When Ba$_{2}$Rh$_{2}$Sn$_{2}$N [C2/m] is calculated with r²SCAN, the average Bader volume of Ba is 28.1 Å^3, the average Bader volume of Rh is 24.5 Å^3, the average Bader volume of Sn is 30.3 Å^3 and the average Bader volume of N is 13.7 Å^3.
We ran r²SCAN on CsLu(BH$_{4}$)$_{4}$ [I4$_{1}$/a] and found that its average Bader volume of Cs is 41.1 Å^3, its average Bader volume of Lu is 12.8 Å^3, its average Bader volume of B is 4.0 Å^3 and its average Bader volume of H is 10.9 Å^3.
We ran r²SCAN on ScCuAuGa [F-43m] and found that its average Bader volume of Sc is 10.3 Å^3, its average Bader volume of Cu is 15.5 Å^3, its average Bader volume of Au is 23.2 Å^3 and its average Bader volume of Ga is 15.5 Å^3.
When Ru2TaGe [I4/mmm] is calculated with r²SCAN, the average Bader volume of Ru is 16.3 Å^3, the average Bader volume of Ta is 12.6 Å^3 and the average Bader volume of Ge is 13.7 Å^3.